Rh(CH3C(O)CC(CH3)O)(CO)2 adsorbed on Al/Rh-terminated RhAl(110) by rev-vdW-DF2 → shortest adsorbate-to-substrate Rh–Al bond distance 2.37 Å, shortest Rh_ads–Rh_surf distance 2.86 Å, shortest adsorbate-to-substrate O–Al bond distance 1.83 Å, shortest adsorbate-to-substrate C–Rh bond distance 2.02 Å, largest Rh-C bond length inside the adsorbate 2.35 Å, longest C–C bond in the adsorbed species 1.51 Å